Computed values

According to B2GP-PLYP-D3(BJ)//ωB97X-D3(BJ), the gas-phase dissociative electron attachment e⁻ + BMe2(CH2SiMe3) → BMe2 + CH2SiMe3⁻ (remark: not checked against measurements) has a 0 K thermochemical threshold energy of 3.64 eV.
According to r²SCAN+rVV10, an F atom (in C4F2; bonded to C; F-C 1.35 Å) of reacted hexafluorobutadiene (split into 4 × F (on Ta) and C4F2 (on Ta)) on adsorbate-free Ta(110) (coverage 0.81 per nm²) (remark: other products may be lower) has a vertical offset Δz from the highest non-H atom of the pre-adsorption surface of 3.2 angstrom.
At the transition-state theory with Eckart tunneling on ωB97M-V//ωB97X-D3(BJ) level, the gas-phase protolysis InCl3 + HBr → InBrCl2 + HCl (remark: this method missed its lab check on rates; overstated, as the saddle lies below the reactants) shows a log₁₀ of the second-order rate constant (cm³ molecule⁻¹ s⁻¹) in the infinite-pressure limit at 100 °C of -11.5, a log₁₀ of the second-order rate constant (cm³ molecule⁻¹ s⁻¹) in the infinite-pressure limit at 200 °C of -11.8, a log₁₀ of the second-order rate constant (cm³ molecule⁻¹ s⁻¹) in the infinite-pressure limit at 300 °C of -12.0 and a log₁₀ of the second-order rate constant (cm³ molecule⁻¹ s⁻¹) in the infinite-pressure limit at 400 °C of -12.1.
According to r²SCAN-D4/SMD//B3LYP-D4, the aqueous cleavage of the Ge-Si bond of GeH(SiH3)(OH)-SiH3 (a cluster model of SiGe) by water (helped by H3PO4) (3 further explicit waters, etchant at 1 mol/L, direct path with no adduct) (remark: this method missed its lab check; the change with temperature is unreliable; ωB97M-V's barriers for Ge and SiGe are far above those from measured etch rates) has a log₁₀(k_TST/s⁻¹) per bond (80 °C, [etchant] = 1 M) of -12.6 and a log₁₀(k_TST/s⁻¹) per bond (160 °C, [etchant] = 1 M) of -9.8.
According to r²SCAN on HSE06 geometries, N(O)-Ca(Ga) in monoclinic Ga2O3 (charge +3, spin 1/2, on the O site with 3 Ga at a mean 1.91 Å and the Ga site with 6 O at a mean 2.00 Å, about C1 symmetry, nucleus: N with 2 O at 1.33 to 1.36 Å and 1 Ga at 2.24 Å, part of the defect and with the most spin) has a ¹⁴N NQCC of 4.54 MHz and an atomic spin population (Voronoi partitioning) of 0.625 electrons.
At the r²SCAN+rVV10 level, interstitial Mn in GeAsSe in Pnna (remark: a lower state may be missing) shows a Mn site-projected magnetic moment inside the PAW augmentation sphere, defect charge +1 of 4.12 μ_B, a Mn site-projected magnetic moment inside the PAW augmentation sphere, defect charge 0 of 4.32 μ_B, a Mn site-projected magnetic moment inside the PAW augmentation sphere, defect charge -1 of 4.08 μ_B and a Mn site-projected magnetic moment inside the PAW augmentation sphere, defect charge -3 of 4.10 μ_B.
According to ωB97M-V/SMD//B3LYP-D4, the third transition state (TS3) in the mechanism by which HF breaks the Si–Ge bond of Si(OH)3-Ge(GeH3)3 (a cluster representing SiGe) in water (3 further explicit waters, etchant at 1 mol/L, associative path; at this point: H transfer) has an intrinsic atomic orbital partial charge on the central silicon atom of 2.01 e and an IAO atomic charge on the departing Ge atom of -0.29 e.
At the BEEF-vdW on rescaled rev-vdW-DF2 geometries level, diffusion of subsurface N toward the Si-terminated ZrSi2(021) surface (axes c < a < b, the most weakly bound atom of an adsorbed layer of 9.8 N atoms/nm² (6 per cell), with the others left on the surface, from its most stable site 2.58 to 5.16 Å deep to that up to 2.58 Å deep) (remark: not checked against measurements; the layer reconstructs the surface, and other reconstructions may be lower) shows an overall classical barrier height (ZPE excluded) of 0.52 eV.
According to r²SCAN molecular dynamics, one impact of a neutral 50 eV Kr atom on bare Si(100)-p(2×2) surface with asymmetric dimers (incident along the normal, on a line that passes 1.79 Å from Si at the top and 0.84 Å from Si 1.4 Å below the top, slab at 0 K, depths below the host's highest atom, negative above it) (remark: one trajectory, not a mean) has a projectile KE after 1.2 fs of 50.00 eV, a projectile KE after 7.3 fs of 49.89 eV, a projectile KE after 13.3 fs of 49.38 eV, a projectile KE after 19.5 fs of 47.86 eV, a projectile KE after 25.7 fs of 44.45 eV and a projectile KE after 32.3 fs of 38.52 eV.
According to HSE06, S(N)-Mn(Ga) in wurtzite GaN (charge 0, spin 5/2, about Cs symmetry, nucleus: Mn with 3 N at 2.02 to 2.03 Å and 1 S at 2.33 Å, part of the defect and with the most spin) has an atomic spin population (Voronoi partitioning) of 4.511 electrons, a s-orbital spin population in the atom's PAW sphere of 0.037 electrons, an integrated p spin density inside the atomic PAW sphere of 0.074 electrons and a d-orbital spin population in the atom's PAW sphere of 4.230 electrons.
According to HSE06-D3(BJ)//r²SCAN+rVV10, the reaction Si2Cl6 → SiCl3* + SiCl3* (dissociative adsorption; SiCl3 = trichlorosilyl) on InAs(110) surface without adsorbates (1.57 nm² cell) (remark: not checked against measurements) has a ΔE_ads before reaction (negative if bound) of -1.26 eV and a reaction energy from separated reactants to product of -1.83 eV.
At the RPBE//rev-vdW-DF2 level, SiCl3F* on Si-terminated HfSi(210) (cell axes b < c < a) (remark: the same calculation in rev-vdW-DF2 missed its lab check) shows an adsorption energy (negative values indicate binding) of 0.18 eV and a ΔEf [HF(g)/SiH4(g)/HCl(g)/H2(g) reference] of -3.04 eV.
At the r²SCAN+rVV10 level, a shorted capacitor of tetragonal (P4mm) PbTiO3 (001) between Ru-ended RuAl(001) electrodes (16 cation planes thick, ending in TiO2 below and PbO above, CsCl-type RuAl strained to fit the film, abrupt single-domain model, polarized toward the top interface, planes counted from the interface that the polarization points away from) (remark: not checked against measurements; the electrode is strained by up to 8.0%) shows an average cation Bader charge in cation layer 1 of 2.21 e, an average cation Bader charge in cation layer 2 of 1.43 e, an average cation Bader charge in cation layer 3 of 2.29 e, an average cation Bader charge in cation layer 4 of 1.43 e, an average cation Bader charge in cation layer 5 of 2.29 e and an average cation Bader charge in cation layer 6 of 1.43 e.
According to RPBE on r²SCAN geometries, Ir solute in NbAl3 in I4/mmm (rich limits set by the pure elements or spontaneous vacancies, ignoring other compounds) (remark: the same calculation in r2SCAN missed its lab check) has an activation energy for Al-vacancy-mediated diffusion at equilibrium under Nb-rich conditions, referenced to the most stable site of 3.44 eV and an activation energy for Al-vacancy-mediated diffusion at equilibrium under Al-rich conditions, referenced to the most stable site of 5.27 eV.
At the r²SCAN+rVV10 level, the reaction Si-Si + HBr → Si-Br + H-Si of one molecule with one Si-Si bond in hydrogenated amorphous silicon, with 10% H (modelled as H12Si108) (at one 2.43 Å bond picked for a low transition state, with the attacked Si bonded to 4 Si, and the leaving Si to 4 Si at angles of 94°, 104° and 126° to the bond) (remark: this method missed its lab check on reaction energies; a learned potential made the glass; other bonds change too; some cells of the glass have a lower form) shows a ΔE_rxn (vs. free molecule + empty glass, negative = favourable) of -0.54 eV.
According to harmonic transition-state theory on rev-vdW-DF2, SiH2I2* → SiH2I* + I* on Ni/Si-terminated NiSi(111) with 8.6 preadsorbed CO per nm² (1.16 nm² cell) (remark: this method missed its lab check on clean surfaces' barriers; the layer rearranges into a higher form than its reference, and a lower one may exist) has a log10(sr) at 300 °C, with sr the reactive sticking coefficient without blocking by the layer of -18.4.